Simulation summary

rhombohedral In4BNP4 (space group R3m), -1.2% strain applied along the [0001] axis | N12 | volume per atom 20 Å^3/atom
tetragonal Ag3LaZr2 (space group P4/mmm) | r²SCAN | mass density 7.971 g/cm3 | ⟨dNN⟩ 3.012 angstrom | a 3.599 angstrom | c 10.37 angstrom | mean distance d_avg of the 12 nearest atoms from the Ag site 3.194 angstrom
YLuH2O2S2 (space group Pm) | r²SCAN | a 5.406 angstrom | unit-cell parameter b 3.878 angstrom | c 6.271 angstrom | mass density 4.989 g/cm3 | ⟨dNN⟩ 1.738 angstrom | interaxial angle β in the conventional cell 113.6 °
hexagonal MgSc2SiO6 (space group P-6m2) | RPA@r2SCAN | heat of formation -3.2 eV per atom
C2H6Hg (space group P21/c) | r2SCAN+D3(BJ) | a 3.855 angstrom | unit-cell parameter b 7.539 angstrom | mass density 4.005 g/cm3 | ⟨dNN⟩ 1.203 angstrom | interaxial angle β in the conventional cell 117.1 ° | shortest Hg–X distance (X in the first shell) 2.104 angstrom
monoclinic Bi7SbTe12 (space group Pm) | PET-OMAD-S+D3(BJ) (machine-learned potential) | volume per atom 31 Å^3/atom
orthorhombic C2Cl4N3P (space group Cmcm), under an applied pressure of 1.5 GPa | r2SCAN+D3(BJ) | reciprocal of the direction-averaged inverse hole effective mass 1.571 m₀
orthorhombic Zr3Co3Zn2Hg (space group Amm2), ordered Amm2 structure with 50% unlike-atom pairs | HSE06 | calculated VBM–CBM gap 0.0 eV
C6FI2N3O6 (space group C2), at 0.5 GPa | r2SCAN+D3(BJ) (remark: doubtful) | CBM effective mass 4.61 m₀
monoclinic Nb3TaVN5 (space group Cm), (001) biaxial strain, ε = +2% | r²SCAN | distance from niobium to the furthest atom in its first coordination sphere 2.259 angstrom | out-of-plane strain ε⊥ for the (001) orientation -1.125 %
LaCo2B2 (space group I4/mmm), on the lattice of LaTi2B2 | SCAN | D(E) averaged from about 0.2 eV below to about 0.2 eV above EF 0.851 states/eV per atom
hexagonal silver aluminate (space group P63/mmc) | r²SCAN | calculated VBM–CBM gap 1.9 eV; vs measured: AgAlO2 (β, cristobalite type): band gap 2.95 eV
trigonal Na2SrSe2 (space group P-3m1), (11-20) plane strained biaxially by +2%, remaining dimensions unchanged | HSE06 | CBM effective mass 0.24 m₀
tetragonal La2PO2 (space group I4/mmm) | GGA-PBEsol | volume per atom 20 Å^3/atom
monoclinic PbGe2S3 (space group P21/m) | GGA-PBEsol | mass density 5.781 g/cm3 | ⟨dNN⟩ 2.587 angstrom | a 6.671 angstrom | unit-cell parameter b 3.860 angstrom | c 10.26 angstrom | interaxial angle β in the conventional cell 102.6 °
tetragonal Sr2ZrPtO6 (space group I4/m) | r²SCAN | volume per atom 13 Å^3/atom
Sb8Se5STe6 (space group Cm), +1.5% uniaxial strain along [100] | rev-vdW-DF2 (remark: doubtful: the gap is so narrow that the bands may be inverted) | reciprocal of the direction-averaged inverse hole effective mass 0.245 m₀
Co4NiAl3 (space group P4mm), +3.38% shear strain between [001] and [100] | WC | D(E) averaged from about 0.2 eV below to about 0.2 eV above EF 0.589 states/eV per atom | spin polarisation near the Fermi level -25.05 % | largest local magnetic moment (spin contribution) 1.753 μB
Cr3AlN2 (space group P63/mmc), on the lattice of Ti3AlN2 | HSE06 | D(E) averaged from about 0.4 eV below to about 0.4 eV above EF 0.268 states/eV per atom | spin polarisation near the Fermi level 10.14 % | largest local magnetic moment (spin contribution) 2.753 μB
tetragonal ZrSi3C2Ge2 (space group P-4m2) | PET-MAD-S 1.6 (machine-learned potential) | wavenumber of the lowest-lying optical phonon at the Brillouin zone centre (negative if imaginary) 52.38 cm⁻¹
orthorhombic MgRuCuZn (space group Pmmm), (001) plane strained biaxially by +3.6%, remaining dimensions unchanged | r²SCAN | D(E) averaged from about 0.2 eV below to about 0.2 eV above EF 0.447 states/eV per atom | average Fermi velocity 4.241 10⁵ m/s | strain energy 32.89 meV/atom | average in-plane normal stress (+ tensile, − compressive) 9.769 GPa
WMo3S6Se2 (space group Imm2), +1.8% shear strain between [001] and [100] | GFN1-xTB (tight binding) (remark: doubtful: it relaxed to a cell whose proportions differ from the given one's by over 8%) | reciprocal of the direction-averaged inverse hole effective mass 1.224 m₀ | strain energy 1.100 meV/atom | τ 1.087 GPa
orthorhombic Ta2Nb3Ag (space group Cmmm) | MACE-MPA-0 (machine-learned potential) | volume per atom 18 Å^3/atom
Mg2PdAl (space group P4/mmm) | LDA | D(E) averaged from about 0.2 eV below to about 0.2 eV above EF 0.350 states/eV per atom | average Fermi velocity 9.129 10⁵ m/s
MgZn3Hg2Te6 (space group C2) | GGA-PBEsol | heat of formation -0.4 eV per atom
tetragonal Pd9Ni2Au (space group P4/mmm) | r²SCAN | D(E) averaged from about 0.4 eV below to about 0.4 eV above EF 1.168 states/eV per atom | spin polarisation near the Fermi level -47.77 % | largest local magnetic moment (spin contribution) 1.122 μB
AlB5N6 (space group P3m1), at 9 GPa | GGA-PBEsol | volume change -2.546 %
Hg2Cd3Se3Te2 (space group R3m) | PET-OMat-S (machine-learned potential) | isotropic shear modulus μ (Hill approximation) 14.07 GPa | Young's modulus (Voigt–Reuss–Hill average) 37.61 GPa | C11 61.59 GPa | C12 28.51 GPa | C13 24.98 GPa | C33 65.81 GPa
rhombohedral In2Ga3Al2Sb7 (space group R3m) | r²SCAN | heat of formation -0.2 eV per atom
Nb6Co7 μ phase | PBEsol+SOC | net magnetic moment μ 0.1 μB per atom
orthorhombic Ti2Cu3Ni (space group Cmmm), keeping the Ti2Cu3Al lattice | r²SCAN | net magnetic moment μ 0.3 μB per atom
rhombohedral Sr3In2O4Te2 (space group R-3m) | r2SCAN+D3(BJ) (remark: doubtful: it includes the strain energy of another functional's geometry) | heat of formation -1.8 eV per atom